DFT results

Within r²SCAN, nitrogen substituting for oxygen in amorphous InGaZnO4 with a low density of 5.24 g/cm³ (at an O site originally bonded to Ga at 1.83 Å, Zn at 1.98 Å, In at 2.05 Å) (remark: a learned potential made the glass; not checked against measurements, and a related check on crystals missed; the RPA puts such levels lower in energy; one site in one model) is found to have a transition level ε(+/-) measured down from the CBM of 1.14 eV.

Within HISS, a-HfO2/a-InGa3Zn2O8 interface with a nearby oxygen vacancy (0.2 Å into the amorphous HfO2 from interface 1) (remark: one site in one model; shallow levels aren't counted; includes a wider rearrangement of the stack; a lower structure may be missing) is found to have a q for E_VBM ≤ EF ≤ E_CBM in a-InGa3Zn2O8 of 2 e.